First-principles data

1. CuS (space group P42/mmc): DFT-PBEsol DOS near E_F (about ±0.2 eV) 0.373 states/eV per atom, Fermi velocity averaged over the Fermi surface 6.529 10⁵ m/s
2. Sn6PAs3 (space group No. 166), pressure: 0.5 GPa: DFT (LDA) (remark: doubtful) DOS near E_F (about ±0.2 eV) 0.282 states/eV per atom
3. Na4CdTl3 (space group No. 115): r2SCAN+D3(BJ) DOS near E_F (about ±0.2 eV) 0.239 states/eV per atom
4. Si5CGe4 (space group No. 160): r2SCAN+SOC DOS near E_F (about ±0.2 eV) 0.061 states/eV per atom
5. PtNi3Ge2Si2 (space group No. 6): DFT-PBE DOS near E_F (about ±0.2 eV) 0.292 states/eV per atom
6. NiCu2Al (space group F-43m): DFT-PBE DOS near E_F (about ±0.2 eV) 0.399 states/eV per atom, Fermi velocity averaged over the Fermi surface 8.103 10⁵ m/s
7. CoPd2NiGe4 (space group Pm), +2% biaxial strain in the (001) plane, other dimensions held: r2SCAN+rVV10 DOS near E_F (about ±0.2 eV) 0.322 states/eV per atom
8. PtCu (space group Pm-3m): DFT-r2SCAN DOS near E_F (about ±0.2 eV) 0.986 states/eV per atom, Fermi velocity averaged over the Fermi surface 3.325 10⁵ m/s
9. PdCu2In3 (space group No. 160), pressure: 4 GPa: DFT-PBE DOS near E_F (about ±0.2 eV) 0.369 states/eV per atom
10. TaSSe (space group R3m): optB88-vdW DOS near E_F (about ±0.2 eV) 0.814 states/eV per atom, Fermi velocity averaged over the Fermi surface 2.516 10⁵ m/s
11. antiperovskite Sc3AlC (space group No. 221): DFT-r2SCAN DOS near E_F (about ±0.2 eV) 0.132 states/eV per atom, arithmetic mean of the Voigt and Reuss shear moduli 89.91 GPa, VRH-averaged elastic modulus E 209.9 GPa, C11 232.5 GPa, C12 41.46 GPa, C44 86.37 GPa
12. WMo (space group Cmmm), +4.5% biaxial strain in the (010) plane: DFT (LDA) DOS near E_F (about ±0.2 eV) 0.584 states/eV per atom, Fermi velocity averaged over the Fermi surface 7.645 10⁵ m/s, energy relative to the unstrained structure 89.03 meV atom⁻¹, direction-averaged in-plane stress σ_ip (positive for tension) 19.01 GPa
13. layered perovskite distrontium ruthenate, -2.4% (001) biaxial strain: DFT-PBE DOS near E_F (about ±0.2 eV) 0.423 states/eV per atom, direction-averaged in-plane stress σ_ip (positive for tension) -8.957 GPa
14. SnGe (space group No. 186): PBE+D3(BJ) (remark: doubtful) DOS near E_F (about ±0.2 eV) 0.039 states/eV per atom
15. TiNbSi2 (space group No. 65): PBE+SOC DOS near E_F (about ±0.2 eV) 0.529 states/eV per atom
16. CoFe (space group No. 65): DFT-PBEsol DOS near E_F (about ±0.2 eV) 0.893 states/eV per atom, DOS spin polarization near E_F -62.38 %, highest spin magnetic moment among all atomic sites 2.538 Bohr magnetons, E − E(CuPt-type) -66.12 meV atom⁻¹; vs measured: CoFe (Pm-3m): ordered moment = 2.9 μB (for Fe)
17. tungsten triselenide (space group No. 129): revTPSS (remark: doubtful) DOS near E_F (about ±0.2 eV) 0.300 states/eV per atom
18. HfTiSi2 (space group No. 26), -2.4% axial strain in the [100] direction: DFT-PBEsol DOS near E_F (about ±0.2 eV) 0.303 states/eV per atom, energy relative to the unstrained structure 6.114 meV atom⁻¹, σ (uniaxial, tension positive) -4.863 GPa
19. MnCoS2 (space group R-3m), -1% uniaxial strain along [0001]: DFT-PBEsol DOS near E_F (about ±0.2 eV) 0.719 states/eV per atom, Fermi velocity averaged over the Fermi surface 3.207 10⁵ m/s, DOS spin polarization near E_F -44.54 %, highest spin magnetic moment among all atomic sites 3.747 Bohr magnetons, energy relative to the unstrained structure 0.480 meV atom⁻¹, σ (uniaxial, tension positive) -1.030 GPa
20. TiRuNiSi2 (space group I-4m2): DFT-PBEsol DOS near E_F (about ±0.2 eV) 0.603 states/eV per atom
21. V3S4Se2 (space group No. 164): PBE+D3(BJ) DOS near E_F (about ±0.2 eV) 0.633 states/eV per atom, DOS spin polarization near E_F -0.45 %, highest spin magnetic moment among all atomic sites 0.524 Bohr magnetons
22. SrMnSi (space group No. 129): DFT-r2SCAN DOS near E_F (about ±0.2 eV) 0.518 states/eV per atom, DOS spin polarization near E_F -31.69 %, highest spin magnetic moment among all atomic sites 2.544 Bohr magnetons
23. NbZr2O6 (space group No. 164): PBE+U (remark: doubtful: the average over energy may be far from the value at the Fermi level itself, and can even change the other way) DOS near E_F (about ±0.2 eV) 0.666 states/eV per atom
24. ZnCu2SnO4 (space group No. 99): DFT-r2SCAN (remark: doubtful) DOS near E_F (about ±0.2 eV) 0.244 states/eV per atom
25. Ta3WVC5 (space group No. 44): WC DOS near E_F (about ±0.2 eV) 0.448 states/eV per atom
26. TaW4Nb3 (space group No. 65): DFT-PBEsol DOS near E_F (about ±0.2 eV) 0.666 states/eV per atom
27. Ti4AlSiC2 (space group Pm), at 20 GPa: DFT-PBEsol DOS near E_F (about ±0.2 eV) 0.389 states/eV per atom
28. face-centered cubic aluminum: DFT-r2SCAN DOS near E_F (about ±0.2 eV) 0.357 states/eV per atom, Fermi velocity averaged over the Fermi surface 15.28 10⁵ m/s, arithmetic mean of the Voigt and Reuss shear moduli 43.92 GPa, VRH-averaged elastic modulus E 113.8 GPa, C11 143.6 GPa, C12 67.18 GPa; vs measured: shear modulus = 26 GPa (fcc), Young's modulus = 70 GPa (bulk), C11 = 108 GPa (fcc, single crystal, 298 K), C12 = 61.9 GPa
29. InAlSb2 (space group No. 8), +0.5% (100) biaxial strain: LDA (VWN) DOS near E_F (about ±0.2 eV) 0.448 states/eV per atom
30. SrNi2As2 (space group No. 139), lattice fixed to that of SrCr2As2: SCAN DOS near E_F (about ±0.2 eV) 0.843 states/eV per atom
31. TlGaPAs (space group No. 156), +2% axial strain in the [0001] direction: PBEsol+D3(BJ) (remark: doubtful) DOS near E_F (about ±0.2 eV) 0.053 states/eV per atom
32. Sc2RuBiO6 (space group No. 146), -0.75% (0001) biaxial strain: DFT-PBEsol DOS near E_F (about ±0.2 eV) 0.475 states/eV per atom, DOS spin polarization near E_F -97.04 %, highest spin magnetic moment among all atomic sites 0.806 Bohr magnetons